1. vanadium-substituted S site in free-standing monolayer 2H-MoS2: HSE06 (remark: such values missed their lab check) ε(+1/0) − E_v 0.55 eV, E_c − ε(+1/0) 1.67 eV, absolute (+1/0) transition level (vacuum level = 0) -5.82 eV, ε(0/-1) − E_v 1.81 eV, E_c − ε(0/-1) 0.41 eV, absolute (0/-1) transition level (vacuum level = 0) -4.56 eV
2. wurtzite GaN, Ti_Ga, ground-state configuration in each charge state: DD-r²SCAN (remark: not checked against measurements) ε(+1/0) − E_v 3.17 eV, pressure coefficient of the energy separation from the VBM up to the (+1/0) level 11 meV/GPa, rate of change with pressure of E_C − E_T for the (+1/0) level 27 meV/GPa
3. beta-MoSi2, Ti_i: HSE06 (remark: an unsure finite-size correction; a lower state may be missing; less sure for a partly filled d or f shell; a charge may not be stable; this method missed its lab check) ε(+2/0) − E_v 0.11 eV, E_c − ε(+2/0) 0.42 eV
4. zinc blende AlAs, Sr_Al: r²SCAN with HSE06 band edges + a polaron self-interaction correction (remark: may be too deep; a charge may not be stable; this method missed its lab check) ε(0/-1) − E_v 0.89 eV, E_c − ε(0/-1) 1.20 eV